First-principles data

Sc$_2$Se$_2$Te in R3m
functional: optPBE-vdW
hole effective mass (harmonic mean over directions): 0.438 m_e
G$_H$: 18.34 GPa
E$_{VRH}$: 45.46 GPa
elastic constant C$_{11}$: 85.65 GPa
elastic constant C$_{12}$: 20.80 GPa

RuNbLiGe in F$\bar{4}$3m
functional: PET-OMat-S+D3(BJ) (machine-learned potential)
B$_0$: 180 GPa

In3Ga5Se5S3 in P3m1, -1.5% biaxial strain in the (0001) plane
functional: r²SCAN+D3(BJ)
strain along the (0001) plane normal: 0.930 %

Al$_3$Ga$_2$NiLu$_3$ in P$\bar{6}$2m
functional: hybrid DFT (HSE06)
mean density of states in a window of roughly ±0.2 eV centred on E$_F$: 0.189 states/eV per atom

Mg4IrPtAl2 in P-6m2, -1% biaxial strain in the (0001) plane
functional: hybrid DFT (HSE06)
mean density of states in a window of roughly ±0.2 eV centred on E$_F$: 0.310 states/eV per atom
strain energy: 2.285 meV/atom
mean biaxial stress (tension positive): -2.427 GPa

VCl$_3$ in C2/c, P = 2 GPa
functional: HSE06+D3(BJ)
maximum spin magnetic moment on a single atom: 1.915 μB

CdMn$_2$Ti in P4/mmm
functional: DFT-PBEsol
remark: doubtful; without LO-TO splitting
highest optical phonon frequency at Γ: 262 cm^-1

NbNi2 in I4/mmm
functional: WC
mean density of states in a window of roughly ±0.2 eV centred on E$_F$: 0.589 states/eV per atom
average electron speed at the Fermi level: 3.424 10⁵ m/s

Al$_2$Ga$_2$BaO$_7$ in R32
functional: hybrid DFT (HSE06)
E$_f$: -2.44 eV atom⁻¹

NbZr$_2$ScC$_4$ in P$\bar{1}$
functional: MS1
remark: doubtful: it includes the strain energy of another functional's geometry
E$_f$: -0.75 eV atom⁻¹

MnLi$_2$Cl$_4$ in I$\bar{4}$2m, (001) plane strained biaxially by +2.4%, remaining dimensions unchanged
functional: DFT (r2SCAN)
maximum spin magnetic moment on a single atom: 4.286 μB

AgAl$_5$SeS$_7$ in R3m
functional: DFT (r2SCAN)
hole effective mass (harmonic mean over directions): 0.991 m_e